Computed values

formula & symmetry & functional & cell volume per atom [Å^3/atom] \\
\hline
C4Ge2Si5Zr & P3m1, no. 156 & r2SCAN & 14 \\
LaH2Br & R-3m & LDA & 17 \\
BaCoP2Rh & I-4m2, no. 119 & r2SCAN & 19 \\
AuC2Rb & P4/mmm, no. 123 & LDA & 24 \\